Simulation summary

LAK on r2SCAN geometries predicts that a Zn atom (bonded to 4 O; 3.55 Å from the defect) at an O vacancy holding one H (charge -1; as H on metal; the missing O was bonded to 2 Ga and 1 Zn; nearest metals In at 2.0 Å, In at 2.1 Å, In at 2.4 Å, Ga at 2.8 Å and Ga at 3.5 Å) in InGaZnO$_{4}$ in the amorphous state (remark: such values missed their lab check; a learned potential made the glass; it may ionize in a larger cell; metals trap two of the electrons, and in HSE06 such forms are almost never as stable as charge +1) has a ⁶⁷Zn quadrupole coupling C_Q (eQV_zz/h) of 25.2 MHz.